Calculated properties

formula	case	theory	remark	result
Ge dangling bond (backed by two Ge and one O) with added O near the interface of GeO2 on Ge(001)	z = 0.8 Å into Ge, with z = 0 at interface 1	HSE06	one site in one model; the site was built around H, so may be tight; a lower structure may be missing; the passivant also bonds to other atoms; its depth differs with its charge; not checked against measurements	defect passivation energy with chemical potentials set by O₂ molecules (Fermi energy at Ge midgap, negative if exothermic) -2.21 eV; passivation energy ΔE_pass with H₂O as precursor and H₂ as by-product (negative = exothermic), E_F at midgap of Ge 0.41 eV
N vacancy plus O close to the interface between Si₃N₄ and a polar face of GaN	a-Si₃N₄/GaN(0001) Ga-face, interface 1, 1.5 Å into the a-Si₃N₄	HSE06	one site in one model; the defect moves or rebonds away from this site; not checked against measurements	passivation reaction energy relative to O₂ molecules, with the Fermi level at GaN midgap (negative if exothermic) -4.97 eV; passivation reaction energy (negative if exothermic) from H2O, releasing H2 (Fermi level at mid-gap of GaN) -2.35 eV